First-principles data

vdW-DF2 predicts that monoclinic Cr1 Rh2 Te4 (space group C2/m) has a magnetic moment per atom of 0.5 μ_B/atom.
hybrid DFT (HSE06) predicts that cubic Au2 Gd1 Mg1 (space group Fm-3m) (with the lattice vectors of GdAu2Li) has a magnetic moment per atom of 1.9 μ_B/atom.
WC gives orthorhombic Mn1 O2 (space group Pnnm) a magnetic moment per atom of 0.0 μ_B/atom.
rMS-RPBEl gives rhombohedral Ag2 Mn2 Ni1 O6 (space group R3) (at a pressure of 2 GPa) a magnetic moment per atom of 0.2 μ_B/atom.
WC gives cubic Co1 Ir1 Sc1 Si1 (space group F-43m) a magnetic moment per atom of 0.2 μ_B/atom.
hybrid DFT (HSE06) predicts that tetragonal Cr1 Pd6 Y1 (space group P4/mmm) (remark: not the ground state) has a magnetic moment per atom of 0.4 μ_B/atom.
BEEF-vdW gives cubic Co1 Ta1 W2 (space group Fm-3m) (remark: not the ground state) a magnetic moment per atom of 0.4 μ_B/atom.
MS-B86bl predicts that hexagonal In1 Ni4 Pd1 (space group P-6m2) has a magnetic moment per atom of 0.2 μ_B/atom.
DFT (r2SCAN) predicts that monoclinic Co4 Fe1 Pd1 (space group Cm) has a magnetic moment per atom of 1.7 μ_B/atom.
DFT (r2SCAN) gives cubic Lu1 Ni2 (space group Fd-3m) (with the lattice vectors of ScNi2) a magnetic moment per atom of 0.0 μ_B/atom.
DFT (PBEsol) predicts that monoclinic Co1 Fe4 Ni3 (space group C2) has a magnetic moment per atom of 1.7 μ_B/atom.
mBEEF gives NiRu (space group Pm-3m) (on the lattice of NiCu) a magnetic moment per atom of 0.0 μ_B/atom.